Calculated properties

PBEsol gives MoGeSi (No. 22) a longitudinal speed of sound in a polycrystal of 6.539 km/s, a transverse speed of sound in a polycrystal of 3.634 km/s and an elastic Debye temperature of 499.3 K.
PET-MAD-S 1.6 (machine-learned potential) gives YCu4Al (F-43m) a longitudinal speed of sound in a polycrystal of 4.816 km/s, a transverse speed of sound in a polycrystal of 2.525 km/s and an elastic Debye temperature of 343.5 K.
HSE06 gives BaYLiAg (I4/mmm) a longitudinal speed of sound in a polycrystal of 3.034 km/s, a transverse speed of sound in a polycrystal of 1.679 km/s and an elastic Debye temperature of 178.5 K.
MACE-MPA-0 (machine-learned potential) predicts that K₂GeH₆ (No. 225) has a longitudinal speed of sound in a polycrystal of 3.319 km/s, a transverse speed of sound in a polycrystal of 1.688 km/s and an elastic Debye temperature of 231.0 K.
PET-OMat-S (machine-learned potential) gives HgLaScCd (F-43m) a longitudinal speed of sound in a polycrystal of 2.992 km/s, a transverse speed of sound in a polycrystal of 1.246 km/s and an elastic Debye temperature of 140.6 K.
PBEsol gives Mn₂Au₃Cu (No. 123) a longitudinal speed of sound in a polycrystal of 3.860 km/s, a transverse speed of sound in a polycrystal of 1.810 km/s and an elastic Debye temperature of 246.1 K.
PBEsol gives Al₄GaAs₅ (No. 44) a longitudinal speed of sound in a polycrystal of 5.582 km/s, a transverse speed of sound in a polycrystal of 3.162 km/s and an elastic Debye temperature of 369.1 K.
PET-OMAD-S (machine-learned potential) gives LiRhIn2 (Fm-3m) a longitudinal speed of sound in a polycrystal of 4.176 km/s, a transverse speed of sound in a polycrystal of 2.112 km/s and an elastic Debye temperature of 276.5 K.
PBEsol gives HfZrTi₈Mn₂ (No. 2) a longitudinal speed of sound in a polycrystal of 5.660 km/s, a transverse speed of sound in a polycrystal of 3.009 km/s and an elastic Debye temperature of 395.8 K.
SevenNet-0+D3(BJ) (machine-learned potential) gives Mg₂GeSe₄ (No. 227) a longitudinal speed of sound in a polycrystal of 4.485 km/s, a transverse speed of sound in a polycrystal of 2.057 km/s and an elastic Debye temperature of 242.5 K.
PBEsol predicts that Mg₂Hg₂Te₃Se (No. 42) has a longitudinal speed of sound in a polycrystal of 3.149 km/s, a transverse speed of sound in a polycrystal of 1.492 km/s and an elastic Debye temperature of 157.1 K.
PBEsol predicts that WFe₂ScN (No. 123) has a longitudinal speed of sound in a polycrystal of 5.750 km/s, a transverse speed of sound in a polycrystal of 3.070 km/s and an elastic Debye temperature of 443.5 K.
PET-OMat-S (machine-learned potential) gives In4AsP3 (Cm) a longitudinal speed of sound in a polycrystal of 4.429 km/s, a transverse speed of sound in a polycrystal of 2.481 km/s and an elastic Debye temperature of 273.3 K.
PET-OMat-S (machine-learned potential) gives V4SiTe8 (F-43m) a longitudinal speed of sound in a polycrystal of 3.313 km/s, a transverse speed of sound in a polycrystal of 1.952 km/s and an elastic Debye temperature of 218.7 K.
Experiment gives Ge (Fd-3m) a longitudinal speed of sound of 5400 m/s, or 5.4 km/s (low frequency) and a Debye temperature of 360 K (approximate value). Experiment gives Ge (cubic, Fd-3m) a transverse speed of sound of 3.2 km/s. PBEsol gives Ge (No. 96) a longitudinal speed of sound in a polycrystal of 4.594 km/s, a transverse speed of sound in a polycrystal of 2.842 km/s and an elastic Debye temperature of 341.3 K.
PBEsol predicts that TiW₂NbC₂ (No. 6) has a longitudinal speed of sound in a polycrystal of 6.313 km/s, a transverse speed of sound in a polycrystal of 3.571 km/s and an elastic Debye temperature of 507.4 K.
HSE06 gives YNbAl₄ (No. 216) a longitudinal speed of sound in a polycrystal of 7.059 km/s, a transverse speed of sound in a polycrystal of 4.310 km/s and an elastic Debye temperature of 543.0 K.
PBEsol gives NiGe (No. 198) a longitudinal speed of sound in a polycrystal of 4.912 km/s, a transverse speed of sound in a polycrystal of 2.127 km/s and an elastic Debye temperature of 307.0 K.
PET-OMat-S (machine-learned potential) predicts that Mg₃Au₄Sn (No. 229) has a longitudinal speed of sound in a polycrystal of 3.254 km/s, a transverse speed of sound in a polycrystal of 1.539 km/s and an elastic Debye temperature of 193.2 K.
PBEsol gives Ca₂La₂Ir₃RuSn₄ (No. 42) a longitudinal speed of sound in a polycrystal of 3.698 km/s, a transverse speed of sound in a polycrystal of 1.959 km/s and an elastic Debye temperature of 227.7 K.
EAM (force field) gives MgTiPtCu (No. 216) a longitudinal speed of sound in a polycrystal of 4.405 km/s, a transverse speed of sound in a polycrystal of 1.812 km/s and an elastic Debye temperature of 239.8 K.
PBEsol predicts that BaSrMg4In2Ga2 (Amm2) has a longitudinal speed of sound in a polycrystal of 4.141 km/s, a transverse speed of sound in a polycrystal of 2.446 km/s and an elastic Debye temperature of 271.6 K.
PET-OMat-S (machine-learned potential) predicts that ScHfAl₄ (No. 216) has a longitudinal speed of sound in a polycrystal of 6.485 km/s, a transverse speed of sound in a polycrystal of 4.068 km/s and an elastic Debye temperature of 511.9 K.
PBEsol gives MgGaAlSeSTe₂ (No. 1) a longitudinal speed of sound in a polycrystal of 3.601 km/s, a transverse speed of sound in a polycrystal of 1.996 km/s and an elastic Debye temperature of 219.4 K.